First-principles data

With r²SCAN with semicore states, we obtain for a Zn atom (bonded to 4 O at 1.91 to 2.00 Å) in low-density a-InGaZnO4 model with ρ = 4.75 g·cm⁻³ (defect-free, quenched sample 1) (remark: such values missed their lab check; a learned potential made the glass) a zinc-67 quadrupolar coupling C_Q of -14.3 MHz.